Relaxed structures from a DFT study of a Si vacancy near the interface of HfO2/SiO2 on Si(110)

They can include metastable forms and reference structures, such as a clean host or a free molecule. Learned potentials proposed many of the starting structures, and made any amorphous part.

A periodic cell (H4Hf34O130Si121, charge -2), relaxed in HSE06:
289
Lattice="10.8885 0 0 0 11.549 0 -0.6497 0.8591 35.8661" pbc="T T T"
Si 2.44 5.84 0.203
Si 8.059 5.984 0.326
Si 1.21 7.892 0.344
Si 6.757 7.963 0.295
Si 2.583 9.847 0.271
Si 6.801 3.947 0.397
Si 7.951 10.029 0.362
Si 6.541 0.369 0.542
Si 2.634 2.121 0.502
Si 1.274 0.212 0.593
Si 8.148 2.036 0.561
Si 1.154 3.924 0.564
Si 3.97 5.945 2.108
Si 5.348 7.891 2.211
Si 3.928 9.782 2.242
Si 5.394 4.047 2.316
Si 9.381 5.961 2.305
Si 10.764 7.9 2.308
Si 9.374 9.841 2.288
Si 5.225 0.188 2.416
Si 3.972 2.159 2.411
Si 10.813 0.156 2.487
Si 9.479 2.082 2.461
Si 10.74 4.038 2.469
Si 2.639 5.965 4.14
Si 8.05 5.975 4.237
Si 1.235 7.871 4.231
Si 6.662 7.874 4.186
Si 2.612 9.777 4.221
Si 8.043 9.788 4.23
Si 1.29 0.168 4.348
Si 6.686 0.165 4.258
Si 2.586 2.14 4.304
Si 8.032 2.098 4.304
Si 6.704 4.049 4.272
Si 1.249 4.071 4.329
Si 3.966 5.952 6.121
Si 5.329 7.87 6.121
Si 3.983 9.79 6.147
Si 5.324 0.18 6.16
Si 10.774 0.174 6.215
Si 3.976 2.115 6.194
Si 9.413 2.105 6.229
Si 5.338 4.034 6.191
Si 10.766 4.047 6.24
Si 9.399 5.966 6.164
Si -0.097 7.866 6.174
Si 9.414 9.792 6.158
Si 6.662 7.883 8.05
Si 2.617 2.107 8.114
Si 6.689 4.014 8.131
Si 2.641 5.919 8.096
Si 8.024 5.961 8.067
Si 1.288 7.868 8.082
Si 2.628 9.801 8.079
Si 8.031 9.8 8.069
Si 1.271 11.714 8.098
Si 6.679 11.739 8.071
Si 8.064 2.099 8.174
Si 1.248 4.021 8.156
Si 9.459 5.962 9.912
Si 5.265 7.883 9.946
Si -0.107 7.901 9.967
Si 9.411 9.817 9.97
Si -0.056 11.689 10.005
Si 5.291 11.754 9.961
Si 9.492 2.048 10.079
Si 3.9 2.114 10.089
Si 5.412 3.945 10.121
Si -0.117 4.037 10.083
Si 4.014 5.896 10.05
Si 3.93 9.835 10.055
Si 8.107 5.931 11.786
Si 6.713 7.806 11.761
Si 6.737 11.754 11.788
Si 2.305 2.114 11.892
Si 7.052 3.846 11.934
Si 2.562 5.95 11.924
Si 1.294 7.93 11.856
Si 8.011 9.766 11.871
Si 2.474 9.956 11.949
Si 1.078 4.118 12.118
Si 0.919 11.742 12.113
Si 8.398 1.843 12.174
Si 5.205 0.398 13.532
Si 5.444 4.041 13.537
Si 3.866 2.306 13.564
Si 5.324 7.93 13.62
Si 4.074 5.931 13.72
Si 9.38 6.082 13.703
Si -0.146 7.978 13.676
Si 4.103 9.902 13.663
Si 9.333 9.896 13.841
Si 10.425 3.992 14.018
Si 9.471 0.753 14.192
H 5.944 0.656 14.773
H 8.389 6.264 14.809
O 6.18 8.151 15.007
O 0.012 1.044 15.088
O 3.33 2.726 15.115
O 0.734 7.795 15.111
O 5.647 3.937 15.222
O 3.51 5.429 15.23
O 8.545 9.249 15.183
O 3.837 9.721 15.302
O 8.294 1.039 15.384
O 0.31 4.365 15.539
Si 4.107 4.003 15.8
Si 7.115 9.096 15.891
O 0.173 10.167 15.946
O 6.612 10.618 16.181
Si 0.743 11.652 16.16
O 2.363 11.529 16.311
Si 0.735 8.726 16.399
Si 7.5 11.907 16.615
Si 3.19 10.159 16.678
Si -0.053 4.476 17.066
O 2.17 8.961 17.093
O 7.118 8.386 17.339
O 4.011 3.912 17.409
O 9.472 5.321 17.395
O 6.521 1.343 17.501
O -0.202 8.208 17.597
O 0.34 0.508 17.687
O 8.615 11.395 17.683
O 10.564 3.027 17.753
O 1.112 5.187 17.968
O 4.169 10.239 17.988
Si 0.43 1.869 18.529
Si 8.668 5.743 18.694
O 7.075 5.863 18.662
O 1.92 2.242 19.049
Si 6.505 1.792 19.06
O 8.984 7.322 19.157
Hf 6.848 7.951 19.168
Si 10.451 8.065 19.158
O 7.262 3.179 19.282
Hf 3.627 3.709 19.302
Si 1.246 5.582 19.543
Si 4.137 9.649 19.512
Hf 9.184 11.196 19.496
O 4.74 8.073 19.564
O 4.994 2.054 19.725
O 2.831 5.625 19.83
O 0.601 7.045 19.846
O -0.276 1.311 19.919
O 7.722 9.632 19.874
O 7.303 0.669 19.97
O 10.365 9.466 19.979
O 8.984 4.968 20.087
O 2.681 9.864 20.157
O 4.989 4.79 20.431
O 0.565 4.438 20.453
O 5.203 10.326 20.523
Hf 6.963 4.569 20.661
O 6.602 6.733 20.987
Hf 1.591 1.518 21.128
O 3 2.978 21.133
Hf 4.398 6.665 21.297
Hf 6.881 10.768 21.498
O 8.989 11.274 21.555
Hf 4.587 2.099 21.947
Hf 10.065 4.673 21.903
O 3.146 12.061 21.869
O 6.366 3.082 22.035
O 3.032 7.984 21.99
O 0.694 11.243 22.007
O 9.48 7.452 22.081
Hf 2.434 10.022 22.136
Hf 9.918 9.429 22.22
O 8.038 5.046 22.486
O 7.719 9.209 22.568
O 5.66 12.002 22.613
O 9.413 2.902 22.703
O 3.387 5.604 22.743
Hf 7.66 7.127 22.787
O 0.977 2.227 22.859
O 0.894 8.794 22.933
O 0.483 5.587 22.963
O 5.547 7.422 23.073
Hf 10.101 0.892 23.23
Hf 1.755 7 23.421
O 3.742 2.913 23.706
Hf 7.546 2.926 23.728
O 3.768 10.017 23.742
O 8.221 1.012 23.921
O 9.746 10.496 23.889
O 5.959 4.708 24.433
Hf 3.991 4.859 24.479
Hf 4.956 11.677 24.547
Hf 4.854 8.492 24.598
Hf 1.905 2.305 24.733
O 8.297 6.737 24.736
O 6.255 10.124 24.655
O 6.019 1.887 24.788
O 3.301 7.112 24.812
O 0.195 1.136 25.003
O 2.076 4.292 25.245
O 3.126 0.782 25.252
O 0.665 6.808 25.353
Hf 8.255 10.545 25.408
O 7.921 3.534 25.633
Hf 7.123 5.456 25.997
O 5.84 7.097 25.991
O 9.669 9.206 25.994
Hf 9.774 7.332 26.098
O 8.89 12.018 26.481
O 3.882 5.418 26.638
O 4.469 9.23 26.593
O 5.24 11.815 26.624
Hf 6.424 2.353 26.727
Hf 1.745 5.68 26.777
O 1.597 2.061 26.879
Hf -0.103 12.074 27.039
O 7.349 9.861 27.089
O 4.397 2.565 27.214
O 8.57 6.136 27.31
Hf 3.244 0.806 27.399
O 6.212 4.283 27.397
O 1.725 10.839 27.369
Hf 4.438 7.34 27.451
O 0.138 4.685 27.562
O 2.423 7.541 27.595
Hf 5.686 10.206 27.894
O -0.153 7.434 27.971
Hf 1.104 9.042 28.263
Hf 4.389 4.197 28.42
O 6.844 1.648 28.495
O -0.428 1.771 28.468
O 2.45 4.561 28.457
O -0.497 10.461 28.492
Hf 1.031 3.056 28.697
O 5.328 8.506 28.928
Hf 9.764 5.692 28.965
O 4.889 6.072 29.026
O 4.28 11.444 29.004
O 2.623 1.839 29.262
O 8.255 4.635 29.72
O 8.063 11.316 29.673
Si 9.525 10.665 29.856
Si 7.32 1.174 29.95
O 0.191 4.364 30.122
O 1.739 8.951 30.064
O 4.668 3.309 30.326
O 9.234 9.21 30.395
Hf 4.103 1.15 30.581
O 8.336 2.21 30.63
O 9.716 6.767 30.625
Hf 5.355 7.236 30.631
O 6.029 0.924 30.878
O -0.451 11.515 30.874
O 7.215 7.592 31.03
Si 8.175 3.761 31.065
Si 8.78 7.921 31.225
O 3.987 8.406 31.372
Si 2.393 8.494 31.49
O 0.43 2.338 31.621
Si 0.057 3.92 31.695
Si 5.192 4.058 31.724
O 4.838 5.606 31.701
O 6.792 3.923 31.867
O 1.801 7.052 31.917
Si -0.203 0.922 32.135
O 9.395 4.105 32.097
O 3.319 11.778 32.12
O 1.121 4.668 32.644
O 1.991 9.535 32.64
O 4.451 3.124 32.84
O 8.986 8.304 32.779
O 9.314 1.132 32.953
Si 2.301 11.037 33.141
O 0.898 11.821 33.096
Si 1.304 6.198 33.189
O -0.173 6.606 33.657
Si 9.599 7.661 34.109
Si 9.007 1.149 34.537
Si 4.403 3.061 34.476
O 2.288 6.41 34.472
O 2.762 10.927 34.695
O 8.45 6.868 34.911
O 8.216 11.329 34.909
O 5.095 1.692 35.005
O 8.202 2.491 34.963
O 2.863 3.059 34.956
O 5.168 4.406 34.977
O -0.586 8.809 35.002
H 5.221 8.788 34.957
O -0.455 1.226 35.246
H -0.423 4.61 35.278

A periodic cell (H4Hf34O130Si121, charge -2), relaxed in HSE06:
289
Lattice="10.8885 0 0 0 11.549 0 -0.6497 0.8591 35.8661" pbc="T T T"
Si 2.41 5.843 0.2
Si 8.03 5.983 0.311
Si 1.182 7.895 0.34
Si 6.723 7.959 0.284
Si 2.556 9.847 0.264
Si 7.917 10.025 0.348
Si 6.771 3.946 0.38
Si 6.508 0.366 0.525
Si 8.118 2.032 0.536
Si 2.602 2.121 0.483
Si 1.244 0.21 0.581
Si 1.122 3.926 0.554
Si 3.935 5.945 2.103
Si 5.313 7.89 2.2
Si 3.893 9.781 2.235
Si 5.359 4.048 2.298
Si 9.345 5.961 2.297
Si 10.728 7.9 2.299
Si 9.338 9.84 2.276
Si 5.187 0.188 2.395
Si 9.446 2.081 2.434
Si 3.935 2.16 2.394
Si 10.779 0.154 2.474
Si 10.706 4.038 2.457
Si 2.599 5.966 4.132
Si 6.644 0.166 4.233
Si 8.009 5.974 4.228
Si 1.195 7.871 4.222
Si 6.623 7.874 4.177
Si 2.573 9.774 4.212
Si 8.002 9.789 4.215
Si 1.251 0.166 4.338
Si 2.547 2.139 4.287
Si 7.991 2.098 4.269
Si 6.663 4.049 4.254
Si 1.211 4.071 4.32
Si 5.279 0.18 6.131
Si 3.921 5.954 6.115
Si 5.289 7.869 6.115
Si 3.94 9.788 6.137
Si 9.368 9.792 6.146
Si 10.73 0.174 6.202
Si 3.932 2.117 6.179
Si 9.368 2.105 6.189
Si 5.294 4.038 6.171
Si 10.719 4.047 6.226
Si 9.354 5.965 6.158
Si 10.741 7.866 6.159
Si 6.623 7.878 8.046
Si 6.637 11.737 8.032
Si 2.56 2.111 8.092
Si 8.02 2.102 8.124
Si 1.192 4.023 8.149
Si 6.642 4.019 8.109
Si 2.581 5.927 8.086
Si 7.989 5.959 8.072
Si 1.227 7.87 8.069
Si 2.572 9.795 8.062
Si 7.99 9.8 8.061
Si 1.219 11.714 8.091
Si 9.419 5.971 9.935
Si 5.229 7.88 9.948
Si 5.207 11.739 9.885
Si 9.407 2.04 10.041
Si 3.862 2.12 10.05
Si 3.94 5.91 10.048
Si -0.151 7.913 9.967
Si 3.873 9.817 10.031
Si 9.367 9.833 9.968
Si -0.097 11.704 10.008
Si -0.181 4.024 10.081
Si 5.345 3.971 10.087
Si 6.618 11.74 11.703
Si 8.061 5.919 11.813
Si 6.683 7.816 11.768
Si 2.315 2.057 11.881
Si 6.976 3.834 11.866
Si 1.225 7.95 11.877
Si 7.95 9.805 11.858
Si 2.451 9.955 11.948
Si 2.521 5.981 11.966
Si 8.245 1.806 12.074
Si 1.117 4.07 12.069
Si 0.892 11.731 12.12
Si 5.176 0.389 13.514
Si 5.411 4.04 13.511
Si 3.849 2.3 13.576
Si 5.317 7.957 13.641
Si 10.637 8.127 13.676
Si 4.064 9.906 13.691
Si 4.07 5.943 13.751
Si 9.318 6.131 13.764
Si 9.271 10.105 13.812
Si 10.618 4.158 14.062
O 9.856 2.752 14.259
Si 9.47 1.101 14.352
H 6.045 0.635 14.665
H 8.344 6.223 14.893
O 6.243 8.198 14.98
O 3.318 2.734 15.123
O 0.623 8.106 15.109
O 5.65 3.926 15.194
O 8.572 9.412 15.215
O -0.035 0.761 15.324
O 3.523 5.43 15.262
O 3.779 9.74 15.325
O 8.215 1.14 15.475
O 0.444 4.466 15.548
Si 4.125 3.993 15.811
Si 7.134 9.159 15.899
O 6.553 10.651 16.191
Si 0.67 9.02 16.42
Si 0.682 11.345 16.352
O 2.322 11.485 16.513
Si 3.187 10.111 16.749
Si 7.443 11.929 16.658
Si 0.076 4.414 17.092
O 2.141 8.917 17.132
O 7.155 8.411 17.33
O 4.059 3.89 17.42
O 9.61 5.253 17.463
O 6.457 1.34 17.552
O -0.172 2.901 17.628
O 10.549 8.475 17.566
O 8.557 11.379 17.701
O 0.243 11.833 17.906
O 1.261 5.077 17.989
O 4.223 10.158 18.006
Si 0.47 1.771 18.548
O 7.153 5.852 18.637
Si 8.743 5.717 18.714
Si 6.518 1.79 19.102
O 1.964 2.133 19.056
Si 10.47 8.126 19.114
O 9.048 7.303 19.151
Hf 6.91 7.939 19.158
O 7.291 3.172 19.292
Hf 3.653 3.71 19.316
Si 1.321 5.619 19.529
Si 4.188 9.618 19.543
Hf 9.255 11.217 19.477
O 4.801 8.049 19.595
O 0.69 7.105 19.668
O 5.014 2.06 19.77
O 2.896 5.656 19.855
O 7.767 9.618 19.874
O 7.339 0.674 19.994
O -0.284 1.395 19.973
O 10.4 9.472 20.02
O 9.018 4.948 20.115
O 2.73 9.849 20.175
O 5.029 4.778 20.427
O 0.603 4.527 20.462
O 5.246 10.315 20.542
Hf 7.003 4.557 20.678
O 6.656 6.711 20.983
Hf 1.625 1.501 21.143
O 3.017 2.979 21.135
Hf 4.441 6.655 21.304
Hf 6.933 10.765 21.496
O 9.039 11.264 21.543
Hf 10.104 4.68 21.928
O 3.185 12.057 21.895
Hf 4.614 2.098 21.961
O 6.396 3.082 22.048
O 3.072 7.973 22.002
O 0.736 11.239 22.005
O 9.528 7.424 22.073
Hf 2.471 10.013 22.149
Hf 9.953 9.415 22.217
O 8.074 5.037 22.508
O 7.775 9.198 22.573
O 5.699 12.001 22.613
O 9.447 2.902 22.72
O 3.426 5.598 22.756
Hf 7.703 7.118 22.787
O 1.005 2.229 22.865
O 0.93 8.786 22.939
O 0.524 5.58 22.997
O 5.594 7.418 23.072
Hf 10.13 0.887 23.224
Hf 1.797 6.997 23.437
O 3.766 2.912 23.716
Hf 7.581 2.92 23.736
O 3.803 10.008 23.752
O 8.25 0.999 23.915
O 9.785 10.494 23.887
O 5.987 4.702 24.442
Hf 4.02 4.85 24.492
Hf 4.986 11.671 24.544
Hf 4.899 8.486 24.6
O 6.292 10.121 24.648
Hf 1.929 2.302 24.738
O 8.33 6.735 24.741
O 6.049 1.881 24.791
O 3.341 7.113 24.824
O 0.22 1.131 25.003
O 3.153 0.777 25.252
O 2.101 4.288 25.257
O 0.697 6.812 25.367
Hf 8.289 10.542 25.4
O 7.95 3.526 25.642
Hf 7.153 5.451 26.001
O 5.871 7.091 25.996
O 9.706 9.207 25.997
Hf 9.802 7.332 26.105
O 8.911 12.016 26.479
O 3.905 5.415 26.645
O 4.503 9.229 26.591
O 5.266 11.81 26.623
Hf 6.446 2.346 26.73
Hf 1.767 5.675 26.788
O 1.619 2.055 26.882
Hf -0.082 12.07 27.037
O 7.377 9.853 27.081
O 4.417 2.561 27.213
O 8.594 6.133 27.315
Hf 3.267 0.799 27.398
O 6.237 4.278 27.399
Hf 4.46 7.341 27.449
O 1.745 10.834 27.369
O 0.158 4.681 27.567
O 2.446 7.541 27.601
Hf 5.719 10.206 27.894
O -0.132 7.428 27.981
Hf 1.122 9.039 28.263
Hf 4.411 4.195 28.417
O 6.853 1.635 28.499
O -0.41 1.767 28.467
O 2.471 4.555 28.465
O -0.48 10.459 28.49
Hf 1.05 3.05 28.698
O 5.343 8.508 28.93
Hf 9.78 5.685 28.97
O 4.909 6.072 29.024
O 4.301 11.44 29.004
O 2.636 1.828 29.265
O 8.265 4.632 29.722
O 8.071 11.306 29.675
Si 9.537 10.658 29.851
Si 7.328 1.165 29.955
O 0.202 4.35 30.128
O 1.748 8.951 30.067
O 4.684 3.3 30.319
O 9.247 9.2 30.383
Hf 4.112 1.141 30.583
O 8.344 2.206 30.628
O 9.729 6.758 30.632
Hf 5.363 7.234 30.629
O 6.04 0.916 30.887
O -0.443 11.508 30.872
O 7.226 7.583 31.02
Si 8.18 3.755 31.066
Si 8.788 7.916 31.217
O 3.991 8.398 31.376
Si 2.399 8.49 31.493
O 0.431 2.33 31.639
Si 0.059 3.912 31.7
Si 5.197 4.052 31.718
O 4.845 5.601 31.696
O 6.795 3.913 31.869
O 1.797 7.05 31.918
Si -0.207 0.912 32.138
O 9.397 4.099 32.1
O 3.315 11.777 32.123
O 1.996 9.529 32.645
O 1.116 4.668 32.652
O 4.438 3.119 32.825
O 8.98 8.309 32.771
O 9.3 1.113 32.941
Si 2.298 11.033 33.142
O 0.889 11.808 33.105
Si 1.293 6.201 33.189
O -0.184 6.61 33.658
Si 9.582 7.662 34.103
Si 8.976 1.14 34.522
Si 4.375 3.059 34.46
O 2.273 6.415 34.475
O 2.753 10.924 34.7
O 8.165 2.482 34.936
O 2.833 3.058 34.939
O 8.427 6.871 34.902
H 5.186 8.784 34.947
O 8.183 11.322 34.895
O 5.064 1.689 34.989
O 5.136 4.405 34.962
O -0.613 8.813 34.999
O -0.492 1.224 35.241
H -0.459 4.617 35.27
